reaction CH<sub>3</sub>C(CH<sub>2</sub>)O* + O* → CH<sub>3</sub>C(CH)O* + OH* on the Mo(110) surface; rev-vdW-DF2 (remark: not checked against measurements); reaction energy (each species adsorbed separately) 0.69 eV